Computed values

Fm-3m Au(111) on Im-3m W(111); r²SCAN+rVV10; work of separation W_sep 3.59 J/m^2; shortest nearest-neighbor distance across the interface 2.71 Å; contact potential V_c 0.984 eV
Sr3As4(110) on InGaAs2(001) [zincblende (100)]; r²SCAN+rVV10; work of separation W_sep 0.887 J/m^2; shortest nearest-neighbor distance across the interface 2.70 Å; interface dipole -1.32 eV